Calculated properties

At the binary-encounter-Bethe (BEB) theory on G0W0 levels//ωB97X-D3(BJ) level, gaseous PhPO3H2 (name: phenylphosphonic acid) (remark: this method missed its lab check) shows a peak value of the total electron ionisation cross-section Q_ion of 21.6 Å².
At the binary-encounter-Bethe (BEB) theory on G0W0 levels//ωB97X-D3(BJ) level, gaseous V(SMe)4 (name: tetrakis(methanethiolato)vanadium) (remark: not checked against measurements) shows a peak value of the total electron ionisation cross-section Q_ion of 33.7 Å² and an electron ionization (EI) cross-section peak energy of 66 eV.
At the binary-encounter-Bethe (BEB) theory on G0W0 levels//ωB97X-D3(BJ) level, gaseous Bi(NMe2)2 (name: bis(dimethylamido)bismuth) (remark: this method missed its lab check) shows a peak value of the total electron ionisation cross-section Q_ion of 23.2 Å².
According to binary-encounter-Bethe (BEB) theory on G0W0 levels//ωB97X-D3(BJ), gaseous VEt4 (name: tetraethylvanadium) (remark: not checked against measurements) has a peak value of the total electron ionisation cross-section Q_ion of 30.3 Å² and an electron ionization (EI) cross-section peak energy of 71 eV.
According to binary-encounter-Bethe (BEB) theory on G0W0 levels//ωB97X-D3(BJ), gaseous CF2I (name: difluoroiodomethyl radical) (remark: this method missed its lab check) has a peak value of the total electron ionisation cross-section Q_ion of 8.75 Å².
At the binary-encounter-Bethe (BEB) theory on Hartree-Fock orbitals with an ωB97M-V threshold level, gaseous SiH2(OH)2 (name: dihydroxysilane) (remark: this method missed its lab check) shows a peak value of the total electron ionisation cross-section Q_ion of 6.77 Å².
According to binary-encounter-Bethe (BEB) theory on G0W0 levels//ωB97X-D3(BJ), gaseous SnMe(OMe)3 (name: trimethoxo(methyl)tin) (remark: this method missed its lab check) has a peak value of the total electron ionisation cross-section Q_ion of 21.3 Å².
According to binary-encounter-Bethe (BEB) theory on G0W0 levels//ωB97X-D3(BJ), gaseous SiF2Br2 (name: dibromodifluorosilane) (remark: this method missed its lab check) has a peak value of the total electron ionisation cross-section Q_ion of 12.1 Å².
At the binary-encounter-Bethe (BEB) theory on G0W0 levels//ωB97X-D3(BJ) level, gaseous CrO2(NH2)2 (name: diamidodioxochromium) (remark: not checked against measurements; a structure keeps a stray imaginary mode) shows a peak value of the total electron ionisation cross-section Q_ion of 12.2 Å² and an electron ionization (EI) cross-section peak energy of 89 eV.
At the binary-encounter-Bethe (BEB) theory on G0W0 levels//ωB97X-D3(BJ) level, gaseous AsEt3 (name: triethylarsine) (remark: this method missed its lab check) shows a peak value of the total electron ionisation cross-section Q_ion of 23.0 Å².
According to binary-encounter-Bethe (BEB) theory on G0W0 levels//ωB97X-D3(BJ), gaseous Co(SiCl3)(CO)4 (name: tetracarbonyl(trichlorosilyl)cobalt) (remark: not checked against measurements) has a peak value of the total electron ionisation cross-section Q_ion of 26.9 Å² and an electron ionization (EI) cross-section peak energy of 88 eV.
At the binary-encounter-Bethe (BEB) theory on Hartree-Fock orbitals with an ωB97M-V threshold level, gaseous LaCp2Br (name: bromobis(cyclopentadienyl)lanthanum) (remark: not checked against measurements) shows a peak value of the total electron ionisation cross-section Q_ion of 30.2 Å² and an electron ionization (EI) cross-section peak energy of 70 eV.
According to binary-encounter-Bethe (BEB) theory on G0W0 levels//ωB97X-D3(BJ), gaseous ZnCpEt (name: (cyclopentadienyl)(ethyl)zinc) (remark: this method missed its lab check) has a peak value of the total electron ionisation cross-section Q_ion of 21.0 Å².
According to binary-encounter-Bethe (BEB) theory on G0W0 levels//ωB97X-D3(BJ), gaseous MoCl5(OSiMe3) (name: pentachloro(trimethylsiloxo)molybdenum) (remark: not checked against measurements) has a peak value of the total electron ionisation cross-section Q_ion of 36.9 Å² and an electron ionization (EI) cross-section peak energy of 70 eV.
According to binary-encounter-Bethe (BEB) theory on G0W0 levels//ωB97X-D3(BJ), gaseous TeHBr (name: bromohydridotellurium) (remark: this method missed its lab check) has a peak value of the total electron ionisation cross-section Q_ion of 10.4 Å².
At the binary-encounter-Bethe (BEB) theory on G0W0 levels//ωB97X-D3(BJ) level, gaseous TaOCl3 (name: trichlorooxotantalum) (remark: not checked against measurements) shows a peak value of the total electron ionisation cross-section Q_ion of 15.1 Å² and an electron ionization (EI) cross-section peak energy of 76 eV.
According to binary-encounter-Bethe (BEB) theory on G0W0 levels//ωB97X-D3(BJ), gaseous GeBr (name: bromogermylidyne radical) (remark: this method missed its lab check) has a peak value of the total electron ionisation cross-section Q_ion of 8.79 Å².
According to binary-encounter-Bethe (BEB) theory on Hartree-Fock orbitals with an ωB97M-V threshold, gaseous GaCp3 (name: tris(cyclopentadienyl)gallium) (remark: this method missed its lab check) has a peak value of the total electron ionisation cross-section Q_ion of 35.6 Å².
At the binary-encounter-Bethe (BEB) theory on G0W0 levels//ωB97X-D3(BJ) level, gaseous SnOI2 (name: diiodooxotin) (remark: this method missed its lab check) shows a peak value of the total electron ionisation cross-section Q_ion of 15.9 Å².
According to binary-encounter-Bethe (BEB) theory on Hartree-Fock orbitals with an ωB97M-V threshold, gaseous SbF2Cl (name: chlorodifluoroantimony) (remark: this method missed its lab check) has a peak value of the total electron ionisation cross-section Q_ion of 8.05 Å².
At the binary-encounter-Bethe (BEB) theory on G0W0 levels//ωB97X-D3(BJ) level, gaseous GeMe3(NSi2H6) (name: (disilylamino)trimethylgermane) (remark: this method missed its lab check) shows a peak value of the total electron ionisation cross-section Q_ion of 24.0 Å².
At the binary-encounter-Bethe (BEB) theory on G0W0 levels//ωB97X-D3(BJ) level, gaseous BHI (name: hydridoiodoboron) (remark: this method missed its lab check) shows a peak value of the total electron ionisation cross-section Q_ion of 8.01 Å².
At the binary-encounter-Bethe (BEB) theory on G0W0 levels//ωB97X-D3(BJ) level, gaseous CFBr2 (name: dibromofluoromethyl radical) (remark: this method missed its lab check) shows a peak value of the total electron ionisation cross-section Q_ion of 10.8 Å².
According to binary-encounter-Bethe (BEB) theory on G0W0 levels//ωB97X-D3(BJ), gaseous SiF(OSiH3) (name: fluoro(siloxo)silicon) (remark: this method missed its lab check) has a peak value of the total electron ionisation cross-section Q_ion of 9.49 Å².
According to binary-encounter-Bethe (BEB) theory on G0W0 levels//ωB97X-D3(BJ), gaseous Pt(MeCp)Me2 (name: dimethyl(methylcyclopentadienyl)platinum) (remark: not checked against measurements) has a peak value of the total electron ionisation cross-section Q_ion of 29.8 Å² and an electron ionization (EI) cross-section peak energy of 70 eV.
At the binary-encounter-Bethe (BEB) theory on G0W0 levels//ωB97X-D3(BJ) level, gaseous LaF2 (name: lanthanum difluoride) (remark: not checked against measurements) shows a peak value of the total electron ionisation cross-section Q_ion of 8.39 Å² and an electron ionization (EI) cross-section peak energy of 78 eV.
At the binary-encounter-Bethe (BEB) theory on Hartree-Fock orbitals with an ωB97M-V threshold level, gaseous AsCl (name: arsenic monochloride) (remark: this method missed its lab check) shows a peak value of the total electron ionisation cross-section Q_ion of 7.29 Å².
At the binary-encounter-Bethe (BEB) theory on G0W0 levels//ωB97X-D3(BJ) level, gaseous 4-MeOC6H4NH2 (name: 4-methoxyaniline) (remark: this method missed its lab check) shows a peak value of the total electron ionisation cross-section Q_ion of 21.4 Å².
At the binary-encounter-Bethe (BEB) theory on G0W0 levels//ωB97X-D3(BJ) level, gaseous Fe(dmbd) (name: (2,3-dimethylbutadiene)iron) (remark: not checked against measurements) shows a peak value of the total electron ionisation cross-section Q_ion of 21.1 Å² and an electron ionization (EI) cross-section peak energy of 76 eV.
At the binary-encounter-Bethe (BEB) theory on G0W0 levels//ωB97X-D3(BJ) level, gaseous GeF2(NH2) (name: amidodifluorogermanium) (remark: this method missed its lab check) shows a peak value of the total electron ionisation cross-section Q_ion of 7.91 Å².
According to binary-encounter-Bethe (BEB) theory on Hartree-Fock orbitals with an ωB97M-V threshold, gaseous GaCl2(iPr-amd) (name: dichloro(N,N'-diisopropylacetamidinato)gallium) (remark: this method missed its lab check) has a peak value of the total electron ionisation cross-section Q_ion of 31.6 Å².
At the binary-encounter-Bethe (BEB) theory on Hartree-Fock orbitals with an ωB97M-V threshold level, gaseous PCl2(SH) (name: dichloro(sulfanyl)phosphine) (remark: this method missed its lab check) shows a peak value of the total electron ionisation cross-section Q_ion of 13.0 Å².